Computed values

[DFT-r2SCAN] MgCeF6 in #225, metal: Mg: reductive stability limit versus magnesium metal = 3.55 V, Mg capacity of the first reduction step = 77 mAh/g, upper limit of the electrochemical stability window vs. Mg = 5.75 V, gravimetric capacity from magnesium released in the initial oxidation step = 193 mAh/g